compound	case	method	result
gaseous GeMe3(dmp)	name: (3-dimethylaminopropyl)trimethylgermane	ωB97M-V//ωB97X-D3(BJ)	change in the cation's energy on relaxing from the neutral's geometry (the cation is rearranged) -0.96 eV
gaseous P(OH)(OiPr)2	name: hydroxydiisopropoxyphosphine	ωB97M-V//ωB97X-D3(BJ)	change in the cation's energy on relaxing from the neutral's geometry -1.13 eV